Computed values

hybrid DFT (HSE06) run on cubic BAs finished: unit-cell parameter a = 4.770 Å, D_calc = 5.246 g/cm³, average distance from each atom to its closest neighbor = 2.066 Å, mean bond length at the As site for 4-fold coordination = 2.066 Å; vs lab value: a = 4.777 Å (cubic, 298 K), density = 5.22 g/cm³ (zincblende, 300 K)
DFT (r2SCAN) run on LiIrSn4 [Fmmm] finished: unit-cell parameter a = 9.357 Å, length of lattice vector b = 9.363 Å, c lattice constant = 11.41 Å
DFT (r2SCAN) run on ZrCuGe [P4/nmm] finished: unit-cell parameter a = 3.813 Å, c lattice constant = 6.717 Å, D_calc = 7.735 g/cm³, average distance from each atom to its closest neighbor = 2.591 Å, shortest interatomic contact = 2.492 Å
DFT (r2SCAN) run on monoclinic Ge3Si [C2/m, monoclinic], Al dopant on a Ge site (site 2 of 6), 4.17% Al-doped finished: unit-cell parameter a = 26.07 Å, length of lattice vector b = 3.974 Å, c lattice constant = 6.853 Å, average of the 4 shortest interatomic distances from the doping site = 2.445 Å, volume change per atom = 0.210 %
DFT (r2SCAN) run on trigonal Sn5Ge7 [P3, trigonal], Mn dopant on a Sn site (next to 1 Ge and 3 Sn), 1 of 15 replaced finished: unit-cell parameter a = 7.322 Å, c lattice constant = 7.093 Å, average of the 4 shortest interatomic distances from the doping site = 2.619 Å, volume change per atom = -1.133 %
DFT (r2SCAN) run on monoclinic Hf2ZrNi2Si3 [C2/m, monoclinic] finished: unit-cell parameter a = 9.832 Å, length of lattice vector b = 3.839 Å, c lattice constant = 12.90 Å
DFT (r2SCAN) run on tetragonal Ga4NPAs2 [P-4m2, tetragonal], Se dopant on an As site, 1 of 8 replaced finished: unit-cell parameter a = 3.786 Å, c lattice constant = 10.59 Å, average of the 4 shortest interatomic distances from the doping site = 2.497 Å, volume change per atom = 0.858 %
DFT (r2SCAN) run on rhombohedral In5Ga3P4As4 [R3m, rhombohedral] finished: unit-cell parameter a = 4.129 Å, c lattice constant = 81.21 Å
DFT (r2SCAN) run on hexagonal YPdSn [P-62m, hexagonal] finished: unit-cell parameter a = 7.502 Å, c lattice constant = 4.009 Å
DFT (r2SCAN) run on rhombohedral SrB2MnO6 [R-3, rhombohedral], Se dopant on an O site, 1 of 24 replaced finished: unit-cell parameter a = 4.835 Å, c lattice constant = 16.72 Å, avg. dopant–NN distance = 1.952 Å, volume change per atom = 4.453 %
DFT (r2SCAN) run on HfZrTi2Se8, sheet finished: unit-cell parameter a = 7.372 Å, length of lattice vector b = 12.77 Å, distance between the outermost atomic planes = 3.111 Å
DFT (PBEsol) run on Ba2EuTaO6 [I4/m], F substituting for O (6-fold site), 1 in 18 finished: unit-cell parameter a = 5.968 Å, c lattice constant = 8.642 Å, avg. dopant–NN distance = 2.225 Å, volume change per atom = 1.570 %
DFT (r2SCAN) run on monoclinic InAl4As3Sb2 [C2, monoclinic] finished: unit-cell parameter a = 13.23 Å, length of lattice vector b = 5.950 Å, c lattice constant = 9.394 Å
DFT (PBEsol) run on monoclinic Bi3SeS3 [P21/m, monoclinic] finished: unit-cell parameter a = 9.035 Å, length of lattice vector b = 3.832 Å, c lattice constant = 11.34 Å, D_calc = 6.789 g/cm³, average distance from each atom to its closest neighbor = 2.749 Å, β (conventional cell) = 90.81 degrees
DFT (r2SCAN) run on InNbO4 [P2/c], Pb substituting for In, 1 in 4 finished: unit-cell parameter a = 4.922 Å, length of lattice vector b = 5.833 Å, c lattice constant = 5.189 Å, average of the 6 shortest interatomic distances from the doping site = 2.302 Å, volume change per atom = 2.613 %
DFT (r2SCAN) run on Zr3SnO8 [P-43m] finished: unit-cell parameter a = 5.132 Å, D_calc = 6.395 g/cm³, average distance from each atom to its closest neighbor = 2.067 Å, mean bond length at the Zr site for 8-fold coordination = 2.224 Å
DFT (r2SCAN) run on hexagonal BeHfSi [P63/mmc, hexagonal], Ge dopant on a Si site, 1 of 24 replaced finished: unit-cell parameter a = 3.700 Å, c lattice constant = 7.103 Å, average of the 3 shortest interatomic distances from the doping site = 2.158 Å, volume change per atom = 0.182 %
DFT (r2SCAN) run on Hf2SnS5Se, Zr dopant on a Hf site (next to 6 S) in a sheet, 1 of 6 replaced finished: unit-cell parameter a = 3.681 Å, length of lattice vector b = 19.23 Å, distance between the outermost atomic planes = 3.224 Å, average of the 6 shortest interatomic distances from the doping site = 2.577 Å, areal strain based on area per atom = 0.230 %
DFT (r2SCAN) run on trigonal V3Mo5N8 [P-3m1, trigonal] finished: unit-cell parameter a = 5.627 Å, c lattice constant = 5.519 Å
DFT (r2SCAN) run on Pt2PdGe [Fmmm] finished: unit-cell parameter a = 7.708 Å, length of lattice vector b = 7.794 Å, c lattice constant = 8.041 Å
DFT (r2SCAN) run on orthorhombic In5AlP6 [Pmm2, orthorhombic], Hg dopant on an In site (site 2 of 3), 1 of 10 replaced finished: unit-cell parameter a = 4.117 Å, length of lattice vector b = 12.40 Å, c lattice constant = 5.799 Å, average of the 4 shortest interatomic distances from the doping site = 2.546 Å, volume change per atom = -0.243 %
hybrid DFT (HSE06) run on spinel ZnGa2O4 [Fd-3m, cubic] finished: unit-cell parameter a = 8.352 Å, D_calc = 6.130 g/cm³, average distance from each atom to its closest neighbor = 1.985 Å, mean bond length at the Zn site for 4-fold coordination = 1.981 Å; vs lab value: a = 8.34 Å (H1_1 (spinel type), diffraction), density = 6.1544 g/cm³
DFT (r2SCAN) run on tetragonal Au5AgSb [P4/mmm, tetragonal] finished: unit-cell parameter a = 4.050 Å, c lattice constant = 8.393 Å
DFT (r2SCAN) run on cubic LaCu3O4 [Pm-3n, cubic], Ag dopant on a Cu site, 1 of 12 replaced finished: unit-cell parameter a = 5.771 Å, average of the 4 shortest interatomic distances from the doping site = 2.317 Å, volume change per atom = 1.498 %
DFT (PBEsol) run on FeP4, (110) surface slab, thickness ≈ 9 Å finished: unit-cell parameter a = 5.470 Å, length of lattice vector b = 5.632 Å, average distance from each atom to its closest neighbor = 2.161 Å, distance between the outermost atomic planes = 7.958 Å
DFT (r2SCAN) run on YVO4 [I41/amd], Ta substituting for V, 1 in 6 finished: unit-cell parameter a = 7.153 Å, c lattice constant = 6.363 Å, average of the 4 shortest interatomic distances from the doping site = 1.841 Å, volume change per atom = 1.702 %
DFT (r2SCAN) run on monoclinic Zr3Co8Zn [Cm, monoclinic] finished: unit-cell parameter a = 8.397 Å, length of lattice vector b = 4.848 Å, c lattice constant = 8.414 Å
r2SCAN+rVV10 run on ε-InSe [P-6m2], Ta substituting for Se (site 2 of 2), 1 in 16 finished: unit-cell parameter a = 4.057 Å, c lattice constant = 16.11 Å, average of the 3 shortest interatomic distances from the doping site = 2.615 Å, volume change per atom = -2.493 %
DFT (r2SCAN) run on tetragonal SrMg5Y4 [P4/mmm, tetragonal], Hf dopant on an Y site (next to 8 Mg and 6 Y), 1 of 16 replaced finished: unit-cell parameter a = 3.846 Å, c lattice constant = 19.56 Å, average of the 14 shortest interatomic distances from the doping site = 3.429 Å, volume change per atom = -1.492 %
DFT (r2SCAN) run on 4H-Ge, Ni on a lattice site (site 2 of 2), 1 of 32 replaced finished: unit-cell parameter a = 3.997 Å, c lattice constant = 13.04 Å, average of the 4 shortest interatomic distances from the doping site = 2.285 Å, volume change per atom = -1.110 %
DFT (r2SCAN) run on cubic ZrV4Mo [F-43m, cubic], Cr dopant on a vanadium site, 1 of 16 replaced finished: unit-cell parameter a = 7.140 Å, average of the 6 shortest interatomic distances from the doping site = 2.468 Å, volume change per atom = -0.506 %
r2SCAN+D3(BJ) run on rhombohedral GaS [R-3m, rhombohedral], Zr dopant on a Ga site, 1 of 14 replaced finished: unit-cell parameter a = 3.637 Å, c lattice constant = 22.57 Å, average of the 4 shortest interatomic distances from the doping site = 2.565 Å, volume change per atom = -0.157 %